DFT results

Calculations on PbVS2 (P6_3/mmc, hexagonal) (biaxially strained by -3% in the (11-20) plane) with r2SCAN meta-GGA yield an out-of-plane strain ε⊥ for the (11-20) orientation of 1.605 %.

With DFT (PBE), we obtain for GaPbAg4La2 (R-3m, rhombohedral) a mean atomic volume of 24 A^3/atom.

Calculations on W2NbTa2C5 (C2/m, monoclinic) (+0.75% axial strain in the [001] direction) with DFT (PBEsol) yield a N(E) within ~0.2 eV of EF of 0.395 states/eV per atom, an elastic strain energy of 0.679 meV per atom and an axial stress under uniaxial loading (tensile positive) of 3.134 GPa.

Calculations on BiSbTe3 (Pmc2_1, orthorhombic) (biaxially strained by -0.8% in the (001) plane) with HSE06@PBE yield a calculated band-gap energy of 0.6 eV.

With DFT (PBEsol), we obtain for PbSnS2 (Imma, orthorhombic) a mean atomic volume of 25 A^3/atom.

Calculations on a 2D slab of SnGeSSe with PW91 (remark: doubtful: the k-points may have missed a band edge, or a crossing of bands) yield a calculated band-gap energy of 0.9 eV.

With DFT (PBEsol), we obtain for Al2Cu3ScO6 (C2/m, monoclinic) a lowest q = 0 optical phonon frequency ν_opt (minus sign if imaginary) of 70.67 cm⁻¹.

With DFT (PBEsol), we obtain for CoTiSi (Pnma, orthorhombic) (at the lattice parameters of VCoSi) (remark: doubtful: the average over energy may be far from the value at the Fermi level itself, and can even change the other way) a N(E) within ~0.4 eV of EF of 0.730 states/eV per atom.